HSE06 ΔSCF on r²SCAN+rVV10 geometries gives a Si atom (in C3H9Si; bonded to 3 C, and to O of the surface) of reacted SiMe3Cl (split into C3H10OSi (with OH from the slab, with no bond to the surface) and Cl (on Ga)) on GaN(0001) with 0.75 ML OH and 0.25 ML H2O together capping every top Ga atom (adsorbed at a surface density of 0.95 × 10¹⁴ per cm²) (remark: not checked against measurements; the slab has an unscreened polarization field; the surface is metastable, as it has a lower form; other products may be lower) a Si 2p3/2 BE shift referenced to Si attached to 3 C and one Cl in chlorotrimethylsilane vapor of -1.10 eV. HSE06 ΔSCF on r²SCAN+rVV10 geometries predicts that a Si atom (bonded to 4 H, and to O of the surface) of intact adsorbed SiH4 on bare (-111) surface of monoclinic ZrO2 (adsorbed at a surface density of 0.75 × 10¹⁴ per cm²) (remark: not checked against measurements; at best metastable, as a reacted form is lower) has a ΔBE(Si 2p3/2) vs. gas-phase SiH4 (reference Si bonded to 4 H) of -1.46 eV. PBEsol ΔSCF on r²SCAN+rVV10 geometries predicts that a Si atom (bonded to 3 H and Si) of intact adsorbed Si2H6 on bare (-111) surface of monoclinic HfO2 (adsorbed at a surface density of 0.76 × 10¹⁴ per cm²) (remark: not checked against measurements; at best metastable, as a reacted form is lower) has a ΔE_B(Si 2p3/2) relative to Si coordinated by 3 H and one Si in Si2H6 gas of -1.72 eV. PBEsol ΔSCF on r²SCAN+rVV10 geometries gives a Si atom (in Cl2Si; bonded to 2 Cl, and to 2 O of the surface) of the adsorbed product of the step SiCl3* → SiCl2* + Cl* (earlier: Si2Cl6 dissociates at its bond to SiCl3; SiCl3 = trichlorosilyl) on clean (10-10) surface of wurtzite ZnO (adsorbed at a surface density of 0.75 × 10¹⁴ per cm²) (remark: not checked against measurements; the product may have lower forms) a ΔE_B(Si 2p3/2) relative to Si coordinated by 3 Cl and one Si in Si2Cl6 gas of -1.26 eV. r²SCAN ΔSCF on r²SCAN+rVV10 geometries predicts that a Si atom (in Cl3Si; bonded to 3 Cl, and to C of the surface) of reacted SiCl4 (split into Cl3Si (on C) and Cl (on C)) on clean, symmetrically dimerized (2×1) diamond(100) surface (adsorbed at a surface density of 0.99 × 10¹⁴ per cm²) (remark: not checked against measurements; other products may be lower) has a ΔBE(Si 2p3/2) vs. gas-phase SiCl4 (reference Si bonded to 4 Cl) of -1.81 eV, a Si 2p3/2 BE shift, initial-state part (reference: Si bonded to 4 Cl in gas-phase SiCl4) of -0.22 eV and a final-state effect on the Si 2p3/2 core-electron binding energy shift from Si bonded to 4 Cl in gaseous SiCl4 of -1.59 eV. PBEsol ΔSCF on r²SCAN+rVV10 geometries gives a Si atom (in Cl3Si; bonded to 3 Cl, and to In of the surface) of the adsorbed product of the step Si2Cl6 → SiCl3* + SiCl3* (SiCl3 = trichlorosilyl) on clean InP(110) (adsorbed at a surface density of 0.68 × 10¹⁴ per cm²) (remark: not checked against measurements; the product may have lower forms) a ΔE_B(Si 2p3/2) relative to Si coordinated by 3 Cl and one Si in Si2Cl6 gas of -2.22 eV. r²SCAN ΔSCF on r²SCAN+rVV10 geometries predicts that a Si atom (in Cl3Si; bonded to 3 Cl, and to As of the surface) of the adsorbed product of the step Si2Cl6 → SiCl3* + SiCl3* (SiCl3 = trichlorosilyl) on clean GaAs(110) (adsorbed at a surface density of 0.74 × 10¹⁴ per cm²) (remark: not checked against measurements; the product may have lower forms) has a ΔE_B(Si 2p3/2) relative to Si coordinated by 3 Cl and one Si in Si2Cl6 gas of -1.35 eV, an initial-state contribution to the Si 2p3/2 core-level shift relative to Si bonded to 3 Cl and Si in gas-phase Si2Cl6 of 0.49 eV and a core-hole screening contribution to the Si 2p3/2 binding energy shift with respect to Si bound to 3 Cl and another Si in gaseous Si2Cl6 of -1.84 eV. r²SCAN ΔSCF on r²SCAN+rVV10 geometries gives a Si atom (in Cl3Si; bonded to 3 Cl, and to O of the surface) of the adsorbed product of the step O-H* + SiCl4 → O-SiCl3* + HCl on Ge(100)-(2×1):H,OH with one of each on every dimer and all OH along the same edge of the row (adsorbed at a surface density of 0.78 × 10¹⁴ per cm²) (remark: not checked against measurements; the product may have lower forms) a ΔBE(Si 2p3/2) vs. gas-phase SiCl4 (reference Si bonded to 4 Cl) of -2.06 eV, a Si 2p3/2 BE shift, initial-state part (reference: Si bonded to 4 Cl in gas-phase SiCl4) of -0.63 eV and a final-state effect on the Si 2p3/2 core-electron binding energy shift from Si bonded to 4 Cl in gaseous SiCl4 of -1.43 eV. PBEsol ΔSCF on r²SCAN+rVV10 geometries gives a Si atom (bonded to 3 H and Si; 2.1 Å above the adsorbate-free surface's top heavy atom) of intact adsorbed Si2H6 on clean (0001) surface of β-Si3N4 (adsorbed at a surface density of 0.67 × 10¹⁴ per cm²) (remark: not checked against measurements; the surface is metastable, as it has a lower form; at best metastable, as a reacted form is lower) a ΔE_B(Si 2p3/2) relative to Si coordinated by 3 H and one Si in Si2H6 gas of 0.02 eV. RPBE ΔSCF on r²SCAN+rVV10 geometries predicts that a Si atom (in SiH3; bonded to 3 H, and to 4 Cu of the surface; one of 2 alike) of reacted Si2H6 (split into 2 × SiH3 (on Cu)) on pristine Cu(100) (adsorbed at a surface density of 0.99 × 10¹⁴ per cm²) (remark: not checked against measurements; other products may be lower) has a work-function-corrected Si 2p3/2 BE shift (adsorbate-free surface Φ added) relative to Si bonded to 3 H and Si in gas-phase Si2H6 of -2.19 eV. r²SCAN ΔSCF on r²SCAN+rVV10 geometries gives a Si atom (in H3O2Si; bonded to 2 H and O, and to O of the surface) of the adsorbed product of the step O-SiH3* + H2O2 → O-SiH2(OOH)* + H2 (earlier: SiH3(NiPr2) binds at O-H and loses NiPr2 as HNiPr2) on α-cristobalite SiO2(101) slab with single (Q3) silanols at a coverage of 4.9 nm⁻² (adsorbed at a surface density of 0.61 × 10¹⁴ per cm²) (remark: not checked against measurements; the product may have lower forms) a Si 2p3/2 core-level shift with respect to gaseous SiH3(NiPr2) (its Si bound to 3 H and N) of 1.39 eV, a Si 2p3/2 initial-state shift with respect to Si bound to 3 H and N in the gas-phase SiH3(NiPr2) molecule of 1.62 eV and a final-state relaxation contribution to the Si 2p3/2 BE shift with respect to the Si atom bonded to 3 H and N in the gas-phase SiH3(NiPr2) molecule of -0.23 eV. r²SCAN ΔSCF on r²SCAN+rVV10 geometries gives a Si atom (bonded to 4 O) of intact adsorbed Si(OEt)4 on clean (010)-oriented NiSi surface (Pnma convention, b shorter than a and c) (adsorbed at a surface density of 0.44 × 10¹⁴ per cm²) (remark: not checked against measurements; the thin slab distorts; the surface is metastable, as it has a lower form) a core-level Si 2p3/2 binding-energy shift (relative to Si bonded to 4 O in gaseous Si(OEt)4, after adding the adsorbate-free surface's work function) of 1.12 eV, an initial-state part of the Si 2p3/2 shift (relative to Si bonded to 4 O in gaseous Si(OEt)4, after adding the adsorbate-free surface's work function) of 2.92 eV and a final-state (screening) part of the Si 2p3/2 shift (relative to Si bonded to 4 O in gaseous Si(OEt)4, after adding the adsorbate-free surface's work function) of -1.80 eV.